First-principles data

crystal; symmetry; case; method; result
N; Cmcm; at 3 GPa; HSE06+D3; "longest N bond length in the first coordination shell 1.101 Å; volume change -26.31 %"
Sc2ZrTaN4; P2/m; +1.5% uniaxial strain along [001]; DFT (r2SCAN); "longest N bond length in the first coordination shell 2.296 Å; average strain perpendicular to the loading direction -0.351 %"